Relaxed structures from a DFT study of BH3 adsorbed on Ru(10-15) precovered with 2.4 Me-amd per nm²

They can include metastable forms and reference structures, such as a clean host or a free molecule. Learned potentials proposed many of the starting structures, and made any amorphous part.

A slab (BC16H39N8Ru100), relaxed in rev-vdW-DF2 with the first 50 atoms held:
164
Lattice="14.2115 0 0 -6.4626 11.9131 0 0 0 25" pbc="T T F"
Ru 7.378 0.919 6
Ru 6.086 3.301 6
Ru 4.793 5.684 6
Ru 3.501 8.067 6
Ru 2.208 10.449 6
Ru 0.273 0.148 6.134
Ru -1.02 2.53 6.134
Ru -2.312 4.913 6.134
Ru -3.605 7.296 6.134
Ru -4.897 9.678 6.134
Ru 4.793 1.058 6.803
Ru 3.501 3.441 6.803
Ru 2.208 5.824 6.803
Ru 0.916 8.206 6.803
Ru -0.377 10.589 6.803
Ru 11.899 0.287 6.937
Ru 10.607 2.67 6.937
Ru 9.314 5.053 6.937
Ru 8.022 7.435 6.937
Ru 6.729 9.818 6.937
Ru 2.208 1.198 7.607
Ru 0.916 3.581 7.607
Ru -0.377 5.963 7.607
Ru -1.669 8.346 7.607
Ru -2.962 10.729 7.607
Ru 9.314 0.427 7.741
Ru 8.022 2.81 7.741
Ru 6.729 5.192 7.741
Ru 5.437 7.575 7.741
Ru 4.144 9.957 7.741
Ru -0.377 1.338 8.411
Ru -1.669 3.72 8.411
Ru -2.962 6.103 8.411
Ru -4.254 8.485 8.411
Ru -5.547 10.868 8.411
Ru 6.729 0.567 8.544
Ru 5.437 2.949 8.544
Ru 4.144 5.332 8.544
Ru 2.852 7.714 8.544
Ru 1.559 10.097 8.544
Ru 11.25 1.477 9.214
Ru 9.957 3.86 9.214
Ru 8.665 6.242 9.214
Ru 7.372 8.625 9.214
Ru 6.08 11.008 9.214
Ru 4.144 0.706 9.348
Ru 2.852 3.089 9.348
Ru 1.559 5.471 9.348
Ru 0.267 7.854 9.348
Ru -1.026 10.237 9.348
Ru 8.673 1.615 10.013
Ru 7.37 3.997 10.022
Ru 6.078 6.383 10.02
Ru 4.802 8.785 10.039
Ru 3.511 11.157 10.045
Ru 1.566 0.854 10.128
Ru 0.277 3.229 10.139
Ru -1.021 5.61 10.135
Ru -2.304 7.999 10.127
Ru -3.605 10.374 10.109
Ru 6.08 1.765 10.762
Ru 4.784 4.136 10.768
Ru 3.49 6.521 10.781
Ru 2.199 8.909 10.758
Ru 0.901 11.287 10.785
Ru 11.865 3.353 10.924
Ru 10.583 5.762 10.927
Ru 9.294 8.131 10.94
Ru 8.012 10.502 10.935
Ru 13.178 0.991 10.96
Ru 3.48 1.889 11.642
Ru 2.198 4.276 11.639
Ru 0.897 6.649 11.636
Ru -0.406 9.02 11.647
Ru -1.704 11.412 11.64
Ru 9.284 3.512 11.715
Ru 7.981 5.88 11.729
Ru 6.723 8.248 11.717
Ru 10.526 1.098 11.834
Ru 5.374 10.628 11.843
Ru 0.922 1.988 12.345
Ru -1.717 6.823 12.323
Ru -3.003 9.162 12.334
Ru -4.277 11.555 12.33
Ru -0.373 4.436 12.373
Ru 7.897 1.247 12.468
Ru 6.618 3.611 12.487
Ru 5.373 5.97 12.466
Ru 4.052 8.368 12.464
Ru 2.731 10.721 12.478
Ru 11.207 4.629 13.117
Ru 9.961 6.975 13.139
Ru 8.783 9.35 13.142
Ru 7.475 11.716 13.084
Ru 12.565 2.161 13.248
Ru 0.283 10.949 13.215
Ru 5.438 1.397 13.29
Ru 4.142 3.752 13.306
Ru 2.895 6.221 13.294
Ru 1.535 8.534 13.292
N 10.854 1.154 13.943
N 5.735 11.022 13.951
H -0.193 4.712 14.25
H 9.165 2.348 14.309
B -1.304 4.057 14.272
H 5.947 8.975 14.365
C 11.898 0.394 14.501
H -1.123 2.901 14.844
H -2.246 4.751 14.842
H 8.823 4.838 14.835
C 9.89 1.747 14.885
C 5.612 9.887 14.884
H 1.913 4.443 15.031
N 3.496 3.078 15.148
N 9.221 6.875 15.055
H 5.206 5.939 15.18
N 8.921 9.168 15.19
H 4.551 9.762 15.177
N 5.07 1.372 15.297
N 3.27 6.726 15.275
N 1.432 8.136 15.297
H -0.408 9.116 15.348
H 9.35 0.946 15.419
H -5.339 11.251 15.376
H 6.72 0.137 15.614
H 10.371 2.422 15.612
H 1.438 2.853 15.65
C 8.947 5.565 15.649
C 2.238 3.616 15.671
C 4.04 2.052 15.821
C 9.029 7.975 15.794
H 6.228 10.01 15.789
C 4.497 6.289 15.945
C 12.151 0.539 15.994
C 2.392 7.47 15.959
C -5.174 10.368 16.014
C 5.785 0.409 16.131
C 0.331 8.721 16.058
H 13.146 0.152 16.245
H 8.01 5.573 16.235
H 12.118 1.589 16.302
H 9.776 5.218 16.293
H -1.258 11.394 16.284
H -4.159 10.46 16.448
H 4.975 7.112 16.506
H 4.322 5.44 16.631
H 4.94 11.895 16.587
H 2.339 3.999 16.703
H -0.18 7.965 16.682
H 0.666 9.549 16.711
H 8.306 10.39 16.843
H 2.373 1.408 17.012
H 6.057 0.829 17.117
C 3.44 1.648 17.147
C 8.958 7.897 17.3
C 2.462 7.585 17.462
H 3.93 0.772 17.579
H 9.145 6.885 17.668
H 7.973 8.226 17.672
H -4.501 8.565 17.748
H 2.674 8.625 17.764
H 3.491 2.471 17.877
H 3.227 6.936 17.895
H 1.493 7.316 17.908

A slab (BC16H39N8Ru100), relaxed in rev-vdW-DF2 with the first 50 atoms held:
164
Lattice="14.2115 0 0 -6.4626 11.9131 0 0 0 25" pbc="T T F"
Ru 7.378 0.919 6
Ru 6.086 3.301 6
Ru 4.793 5.684 6
Ru 3.501 8.067 6
Ru 2.208 10.449 6
Ru 0.273 0.148 6.134
Ru -1.02 2.53 6.134
Ru -2.312 4.913 6.134
Ru -3.605 7.296 6.134
Ru -4.897 9.678 6.134
Ru 4.793 1.058 6.803
Ru 3.501 3.441 6.803
Ru 2.208 5.824 6.803
Ru 0.916 8.206 6.803
Ru -0.377 10.589 6.803
Ru 11.899 0.287 6.937
Ru 10.607 2.67 6.937
Ru 9.314 5.053 6.937
Ru 8.022 7.435 6.937
Ru 6.729 9.818 6.937
Ru 2.208 1.198 7.607
Ru 0.916 3.581 7.607
Ru -0.377 5.963 7.607
Ru -1.669 8.346 7.607
Ru -2.962 10.729 7.607
Ru 9.314 0.427 7.741
Ru 8.022 2.81 7.741
Ru 6.729 5.192 7.741
Ru 5.437 7.575 7.741
Ru 4.144 9.957 7.741
Ru -0.377 1.338 8.411
Ru -1.669 3.72 8.411
Ru -2.962 6.103 8.411
Ru -4.254 8.485 8.411
Ru -5.547 10.868 8.411
Ru 6.729 0.567 8.544
Ru 5.437 2.949 8.544
Ru 4.144 5.332 8.544
Ru 2.852 7.714 8.544
Ru 1.559 10.097 8.544
Ru 11.25 1.477 9.214
Ru 9.957 3.86 9.214
Ru 8.665 6.242 9.214
Ru 7.372 8.625 9.214
Ru 6.08 11.008 9.214
Ru 4.144 0.706 9.348
Ru 2.852 3.089 9.348
Ru 1.559 5.471 9.348
Ru 0.267 7.854 9.348
Ru -1.026 10.237 9.348
Ru 8.673 1.616 10.018
Ru 7.371 4.007 10.015
Ru 6.079 6.388 10.018
Ru 4.796 8.773 10.024
Ru 3.499 11.151 10.023
Ru 1.581 0.844 10.139
Ru 0.28 3.232 10.128
Ru -1.009 5.609 10.131
Ru -2.299 7.989 10.121
Ru -3.606 10.377 10.11
Ru 6.084 1.765 10.768
Ru 4.78 4.142 10.761
Ru 3.495 6.532 10.777
Ru 2.203 8.912 10.759
Ru 0.894 11.281 10.801
Ru 13.184 0.986 10.937
Ru 10.589 5.74 10.949
Ru 9.294 8.115 10.922
Ru 8.011 10.526 10.947
Ru 11.879 3.372 10.957
Ru 3.488 1.911 11.646
Ru 2.198 4.273 11.65
Ru -0.386 9.025 11.65
Ru -1.66 11.435 11.624
Ru 10.592 1.124 11.721
Ru 9.285 3.499 11.699
Ru 7.995 5.883 11.729
Ru 0.899 6.648 11.655
Ru 6.699 8.264 11.75
Ru 5.417 10.659 11.737
Ru 0.891 2.019 12.334
Ru -0.412 4.401 12.343
Ru -1.703 6.743 12.345
Ru -2.996 9.131 12.359
Ru -4.255 11.552 12.411
Ru 7.966 1.241 12.471
Ru 6.638 3.633 12.471
Ru 5.38 5.986 12.465
Ru 4.083 8.419 12.467
Ru 2.757 10.756 12.491
Ru 10.032 6.951 13.113
Ru 8.619 9.297 13.077
Ru 7.396 11.758 13.141
Ru 12.678 2.213 13.156
Ru 11.226 4.581 13.151
Ru 5.505 1.494 13.309
Ru 4.143 3.78 13.295
Ru 2.896 6.236 13.287
Ru 1.555 8.556 13.288
Ru 0.295 10.995 13.268
B -2.331 10.843 13.621
H -2.606 9.554 14.006
H -3.364 11.558 14.062
H -1.426 11.017 14.495
H 10.427 2.18 14.727
N 10.002 4.237 14.807
H 8.709 2.548 14.931
H 1.758 3.993 14.919
N 9.324 6.453 14.944
H 6.531 9.602 14.88
N 6.684 11.676 15.06
N 12.9 2.061 15.204
C 9.73 2.859 15.227
N 3.671 3.199 15.202
H 5.108 5.737 15.246
N 3.277 6.75 15.267
N 1.445 8.166 15.29
H 8.951 8.485 15.281
H -0.53 8.834 15.343
N 5.472 1.748 15.364
H -0.904 4.102 15.374
C 9.219 5.18 15.353
H 7.49 7.451 15.391
H 7.196 0.591 15.589
C 8.569 7.497 15.621
C 2.359 3.572 15.736
C 6.396 10.372 15.653
C 12.919 0.863 15.798
C 4.46 2.405 15.943
H 7.44 4.112 15.855
C 4.506 6.337 15.942
C 2.434 7.542 15.944
C -1.209 3.27 16.024
C 0.313 8.713 16.035
H 5.344 10.305 15.991
H 1.824 2.687 16.123
C 6.402 1.016 16.22
H 9.838 2.732 16.321
H 5.108 7.21 16.255
C 8.165 4.779 16.357
H 12.038 3.554 16.478
H 2.421 4.337 16.532
H 0.539 9.704 16.471
H 7.062 10.143 16.506
H 5.906 0.182 16.749
H 7.612 5.638 16.746
H 8.718 7.48 16.716
H -0.456 3.159 16.823
H 4.306 5.715 16.836
H -0.013 8.032 16.84
H 6.879 1.67 16.974
H 8.592 4.224 17.205
C 12.669 0.714 17.279
H 11.802 0.057 17.445
C 4.211 2.231 17.422
C 2.642 7.756 17.423
H 3.883 1.201 17.642
H 3.639 8.194 17.597
H 13.529 0.244 17.784
H 12.462 1.673 17.761
H 3.449 2.921 17.795
H 1.898 8.435 17.849
H 5.136 2.4 17.991
H 2.61 6.806 17.979

A slab (BC16H39N8Ru100), relaxed in rev-vdW-DF2 with the first 50 atoms held:
164
Lattice="14.2115 0 0 -6.4626 11.9131 0 0 0 25" pbc="T T F"
Ru 7.378 0.919 6
Ru 6.086 3.301 6
Ru 4.793 5.684 6
Ru 3.501 8.067 6
Ru 2.208 10.449 6
Ru 0.273 0.148 6.134
Ru -1.02 2.53 6.134
Ru -2.312 4.913 6.134
Ru -3.605 7.296 6.134
Ru -4.897 9.678 6.134
Ru 4.793 1.058 6.803
Ru 3.501 3.441 6.803
Ru 2.208 5.824 6.803
Ru 0.916 8.206 6.803
Ru -0.377 10.589 6.803
Ru 11.899 0.287 6.937
Ru 10.607 2.67 6.937
Ru 9.314 5.053 6.937
Ru 8.022 7.435 6.937
Ru 6.729 9.818 6.937
Ru 2.208 1.198 7.607
Ru 0.916 3.581 7.607
Ru -0.377 5.963 7.607
Ru -1.669 8.346 7.607
Ru -2.962 10.729 7.607
Ru 9.314 0.427 7.741
Ru 8.022 2.81 7.741
Ru 6.729 5.192 7.741
Ru 5.437 7.575 7.741
Ru 4.144 9.957 7.741
Ru -0.377 1.338 8.411
Ru -1.669 3.72 8.411
Ru -2.962 6.103 8.411
Ru -4.254 8.485 8.411
Ru -5.547 10.868 8.411
Ru 6.729 0.567 8.544
Ru 5.437 2.949 8.544
Ru 4.144 5.332 8.544
Ru 2.852 7.714 8.544
Ru 1.559 10.097 8.544
Ru 11.25 1.477 9.214
Ru 9.957 3.86 9.214
Ru 8.665 6.242 9.214
Ru 7.372 8.625 9.214
Ru 6.08 11.008 9.214
Ru 4.144 0.706 9.348
Ru 2.852 3.089 9.348
Ru 1.559 5.471 9.348
Ru 0.267 7.854 9.348
Ru -1.026 10.237 9.348
Ru 8.669 1.612 10.021
Ru 7.373 3.999 10.023
Ru 6.079 6.386 10.016
Ru 4.802 8.784 10.034
Ru 1.567 0.853 10.128
Ru 0.275 3.227 10.139
Ru -1.023 5.606 10.133
Ru -2.303 7.996 10.123
Ru -3.603 10.379 10.111
Ru 3.506 11.155 10.052
Ru 6.075 1.763 10.776
Ru 4.794 4.14 10.757
Ru 3.491 6.519 10.791
Ru 2.204 8.913 10.761
Ru 0.893 11.278 10.785
Ru 11.864 3.352 10.925
Ru 10.583 5.76 10.928
Ru 9.293 8.134 10.939
Ru 8.011 10.501 10.937
Ru 13.175 0.987 10.962
Ru 3.483 1.881 11.646
Ru 2.192 4.267 11.635
Ru 0.887 6.652 11.633
Ru -0.406 9.033 11.639
Ru -1.691 11.414 11.641
Ru 9.282 3.515 11.715
Ru 7.988 5.882 11.729
Ru 6.726 8.25 11.718
Ru 10.521 1.097 11.825
Ru 5.373 10.625 11.846
Ru 0.926 1.988 12.344
Ru -1.716 6.818 12.319
Ru -3.005 9.154 12.323
Ru -4.28 11.559 12.331
Ru -0.372 4.434 12.377
Ru 7.898 1.213 12.472
Ru 6.64 3.633 12.476
Ru 5.365 5.981 12.478
Ru 4.041 8.354 12.474
Ru 2.703 10.724 12.492
Ru 11.22 4.63 13.119
Ru 9.968 6.978 13.14
Ru 8.786 9.354 13.145
Ru 7.473 11.715 13.084
Ru 12.569 2.161 13.247
Ru 2.896 6.19 13.217
Ru 5.445 1.455 13.305
Ru 4.131 3.797 13.29
Ru 1.563 8.535 13.291
Ru 0.24 10.881 13.314
N 10.846 1.163 13.927
N 5.725 11.032 13.949
H 9.098 2.277 14.283
B -1.289 4.051 14.284
H -0.173 4.693 14.269
H 5.96 8.991 14.386
C 11.885 0.406 14.495
H -1.116 2.891 14.847
C 9.882 1.756 14.865
H -2.228 4.749 14.85
H 9.001 4.828 14.87
C 5.584 9.898 14.881
H -2.119 11.529 14.95
N -0.607 10.072 15.033
H 1.935 4.22 15.141
N 9.277 6.887 15.074
H 4.514 9.753 15.124
H -2.721 9.876 15.148
N 0.927 8.333 15.208
N 8.877 9.167 15.201
N 5.562 1.814 15.34
N 3.819 3.337 15.254
C -1.917 10.575 15.448
H -5.518 11.242 15.396
H 7.217 0.553 15.504
H 9.419 0.962 15.471
H 10.342 2.509 15.527
C -0.207 8.933 15.612
C 9.055 5.571 15.679
H 2.521 7.083 15.696
C 9.02 7.979 15.807
H 6.148 10.042 15.815
C 2.641 3.893 15.916
H 0.924 6.31 15.894
C 12.115 0.558 15.991
C 4.676 2.595 15.969
C 1.481 7.254 16.021
C -5.377 10.361 16.042
C 6.615 1.206 16.148
H 8.098 5.534 16.229
H -2.073 8.079 16.203
H 13.113 0.195 16.259
H 12.056 1.608 16.293
H 9.88 5.277 16.355
H 2.124 3.136 16.533
H 2.888 4.764 16.55
H -1.97 10.734 16.542
H 7.28 1.973 16.589
H -4.433 10.509 16.598
H 4.906 11.902 16.575
C -1.086 8.282 16.654
H 8.014 10.328 16.78
H 6.212 0.584 16.967
H -0.681 7.329 17.003
H 1.506 7.514 17.095
C 8.9 7.892 17.31
C 4.665 2.641 17.478
H -1.25 8.934 17.526
H 7.867 8.097 17.638
H 9.191 6.909 17.689
H -4.668 8.645 17.788
H 4.396 1.66 17.904
H 5.668 2.889 17.857
H 3.964 3.386 17.863

A slab (BC16H39N8Ru100), relaxed in rev-vdW-DF2 with the first 50 atoms held:
164
Lattice="14.2115 0 0 -6.4626 11.9131 0 0 0 25" pbc="T T F"
Ru 7.378 0.919 6
Ru 6.086 3.301 6
Ru 4.793 5.684 6
Ru 3.501 8.067 6
Ru 2.208 10.449 6
Ru 0.273 0.148 6.134
Ru -1.02 2.53 6.134
Ru -2.312 4.913 6.134
Ru -3.605 7.296 6.134
Ru -4.897 9.678 6.134
Ru 4.793 1.058 6.803
Ru 3.501 3.441 6.803
Ru 2.208 5.824 6.803
Ru 0.916 8.206 6.803
Ru -0.377 10.589 6.803
Ru 11.899 0.287 6.937
Ru 10.607 2.67 6.937
Ru 9.314 5.053 6.937
Ru 8.022 7.435 6.937
Ru 6.729 9.818 6.937
Ru 2.208 1.198 7.607
Ru 0.916 3.581 7.607
Ru -0.377 5.963 7.607
Ru -1.669 8.346 7.607
Ru -2.962 10.729 7.607
Ru 9.314 0.427 7.741
Ru 8.022 2.81 7.741
Ru 6.729 5.192 7.741
Ru 5.437 7.575 7.741
Ru 4.144 9.957 7.741
Ru -0.377 1.338 8.411
Ru -1.669 3.72 8.411
Ru -2.962 6.103 8.411
Ru -4.254 8.485 8.411
Ru -5.547 10.868 8.411
Ru 6.729 0.567 8.544
Ru 5.437 2.949 8.544
Ru 4.144 5.332 8.544
Ru 2.852 7.714 8.544
Ru 1.559 10.097 8.544
Ru 11.25 1.477 9.214
Ru 9.957 3.86 9.214
Ru 8.665 6.242 9.214
Ru 7.372 8.625 9.214
Ru 6.08 11.008 9.214
Ru 4.144 0.706 9.348
Ru 2.852 3.089 9.348
Ru 1.559 5.471 9.348
Ru 0.267 7.854 9.348
Ru -1.026 10.237 9.348
Ru 8.673 1.613 10.023
Ru 7.37 4.001 10.016
Ru 6.078 6.387 10.02
Ru 4.792 8.766 10.03
Ru 3.492 11.149 10.026
Ru 1.577 0.851 10.119
Ru 0.274 3.234 10.121
Ru -1.012 5.608 10.122
Ru -2.301 7.997 10.114
Ru -3.598 10.385 10.118
Ru 6.09 1.756 10.78
Ru 4.787 4.136 10.766
Ru 3.496 6.529 10.763
Ru 2.199 8.91 10.779
Ru 0.902 11.287 10.794
Ru 13.184 0.987 10.94
Ru 9.307 8.126 10.932
Ru 8.003 10.522 10.941
Ru 11.883 3.376 10.957
Ru 10.596 5.745 10.951
Ru 2.19 4.251 11.642
Ru 0.885 6.657 11.644
Ru -1.691 11.423 11.636
Ru 10.593 1.122 11.726
Ru 3.492 1.885 11.655
Ru 9.284 3.505 11.704
Ru 8.007 5.884 11.71
Ru 6.735 8.276 11.701
Ru -0.392 9.035 11.651
Ru 5.413 10.658 11.725
Ru 0.901 2.019 12.329
Ru -0.408 4.411 12.345
Ru -1.709 6.765 12.341
Ru -3.002 9.166 12.323
Ru -4.299 11.551 12.336
Ru 7.967 1.212 12.473
Ru 6.662 3.619 12.469
Ru 5.452 5.971 12.513
Ru 4.093 8.463 12.525
Ru 2.736 10.757 12.501
Ru 12.674 2.213 13.15
Ru 11.242 4.603 13.149
Ru 10.053 6.99 13.116
Ru 8.714 9.354 13.08
Ru 7.417 11.758 13.138
Ru 2.828 6.15 13.23
Ru 5.497 1.459 13.299
Ru 4.129 3.732 13.29
Ru 1.514 8.575 13.316
Ru 0.247 10.917 13.304
B 4.593 7.104 14.129
H 5.727 6.494 14.305
H 4.67 8.38 14.327
H 10.525 2.26 14.782
N 10.074 4.313 14.841
H 8.8 2.615 14.927
H 3.687 6.561 14.864
N 9.389 6.529 14.977
H 6.686 9.641 14.967
N -0.784 10.152 14.95
H -2.919 10.279 14.98
H -2.062 11.818 15.036
N 0.599 8.288 15.12
N 6.786 11.718 15.087
N 12.986 2.101 15.193
N 5.757 1.867 15.331
C 9.806 2.934 15.258
N 4.01 3.392 15.299
H -0.843 4.147 15.288
H 2.101 4.229 15.285
H 9.018 8.556 15.326
H 7.429 0.61 15.433
C 9.294 5.256 15.39
C -0.534 8.935 15.449
C -2.026 10.785 15.399
H 0.456 6.198 15.527
H 7.567 7.52 15.495
C 8.654 7.57 15.682
C 6.586 10.424 15.731
C 13.057 0.918 15.812
H 7.523 4.185 15.891
H 2.026 6.962 15.868
C 0.943 7.111 15.918
C 4.911 2.67 15.986
C -1.074 3.325 15.979
C 2.868 3.952 16.021
H -2.564 8.485 15.99
C 6.769 1.161 16.117
H 5.571 10.332 16.158
H -1.434 7.174 16.33
C -1.55 8.263 16.346
H 9.882 2.81 16.355
C 8.242 4.855 16.396
H 12.211 3.604 16.512
H 7.327 10.235 16.53
H -2.104 10.795 16.502
H 3.132 4.86 16.594
H 7.392 1.849 16.714
H -0.25 3.243 16.71
H 2.423 3.211 16.709
H 6.314 0.425 16.804
H 7.682 5.712 16.779
H 8.839 7.547 16.773
H 0.67 7.24 16.98
H 8.669 4.305 17.248
C 12.925 0.805 17.311
H -1.474 8.61 17.391
C 4.964 2.745 17.493
H 12.124 0.094 17.565
H 13.853 0.416 17.762
H 12.686 1.764 17.778
H 5.999 2.891 17.834
H 4.61 1.804 17.948
H 4.359 3.567 17.885
